Compound	Method	Result
NC–Si(O)–Si–H dimers at +1% strain	PBE	strain and crowding energy E_strain+crowding 1.12 eV per dimer; ionization potential 7.07 eV
NH-bridged silicon dimer terminated by H2N (left) and OH (right) at a strain of +0.5%	PBE	strain and crowding energy E_strain+crowding -0.09 eV per dimer
silicon dimer terminated by H3C– (left) and –CH3 (right)	PBE	strain and crowding energy E_strain+crowding 0.25 eV per dimer; ionization potential 3.74 eV
−0.2%-strained NC–Si–CH2–Si(O)(O)–F dimer structure	PBE	strain and crowding energy E_strain+crowding 1.14 eV per dimer; ionization potential 6.39 eV
+1.5%-strained H3CO–Si–Si(NH)–Cl dimer configuration	PBE	strain and crowding energy E_strain+crowding 1.01 eV per dimer; ionization potential 4.46 eV
H3C–Si(NH)–O–Si(O)–OCH3 surface dimer at a strain of +2%	PBE	strain and crowding energy E_strain+crowding 1.16 eV per dimer; ionization potential 3.67 eV
HO–Si–CH2–Si–CH3 dimers	PBE	strain and crowding energy E_strain+crowding 0.72 eV per dimer
Cl–Si(O)–Si–Br dimer configuration at strain ε = +0.9%	PBE	strain and crowding energy E_strain+crowding 0.97 eV per dimer; ionization potential 5.56 eV
H3C–Si–O–Si(NH)–F surface dimer	PBE	strain and crowding energy E_strain+crowding 0.82 eV per dimer; ionization potential 4.81 eV
+1.5%-strained H2N–Si–CH2–Si(NH)(O)–F dimer structure	PBE	strain and crowding energy E_strain+crowding 0.87 eV per dimer; ionization potential 4.23 eV
HO–Si(O)(O)–Si–CH3 dimer reconstruction	PBE	strain and crowding energy E_strain+crowding 0.58 eV per dimer; ionization potential 4.25 eV
Si(NH)–Si dimer bearing HCC on the left and OCH3 on the right (−1% applied strain)	PBE	strain and crowding energy E_strain+crowding 1.31 eV per dimer; ionization potential 3.29 eV